{"formula": "V2WS4Se2", "sg": "P-6m2, No. 187", "xc": "mBEEF", "theoretical VBM–CBM gap [eV]": 0.00}
{"formula": "HgAgKS2", "sg": "C2/m, No. 12", "case": "-3% (010) biaxial strain", "xc": "LDA", "theoretical VBM–CBM gap [eV]": 0.34}
{"formula": "BiOsCa2O6", "sg": "R-3, No. 148", "case": "-2% (0001) biaxial strain", "xc": "HSE12", "theoretical VBM–CBM gap [eV]": 2.10}
{"formula": "TiCa4N4", "sg": "P-1, No. 2", "case": "uniaxial [001] strain of -2%", "xc": "optPBE-vdW", "theoretical VBM–CBM gap [eV]": 1.64}
{"formula": "C2Cl4N3P", "sg": "Cmcm, No. 63", "case": "under 0.5 GPa pressure", "xc": "GW (G0W0@PBEsol)", "theoretical VBM–CBM gap [eV]": 5.95}
{"formula": "Cs2AgPbBr5Cl", "sg": "I4mm", "xc": "HSE03", "theoretical VBM–CBM gap [eV]": 0.00}
{"formula": "ScY3O6", "sg": "R3, No. 146", "case": "uniaxial [0001] strain of -0.8%", "xc": "r²SCAN+D3(BJ)-ATM", "theoretical VBM–CBM gap [eV]": 5.11}
{"formula": "SnFeLaSrO6", "sg": "Pc, No. 7", "xc": "HSE06", "remark": "not the ground state", "theoretical VBM–CBM gap [eV]": 3.27}
{"formula": "SnAl2ZnO6", "sg": "R3, No. 146", "case": "R3 site ordering, fraction of unlike pairs = 23%", "xc": "HSE06", "theoretical VBM–CBM gap [eV]": 4.33}
{"formula": "ZrIr", "sg": "P4/mmm", "xc": "PBEsol", "theoretical VBM–CBM gap [eV]": 0.00}
{"formula": "W2S3Se", "sg": "R3m", "case": "-3.6% biaxial strain in the (0001) plane, other dimensions held", "xc": "DD-r²SCANH+SOC", "theoretical VBM–CBM gap [eV]": 1.26}
{"formula": "CO2", "sg": "Pbcn", "case": "at 1.5 GPa", "xc": "r²SCAN+rVV10", "theoretical VBM–CBM gap [eV]": 7.24}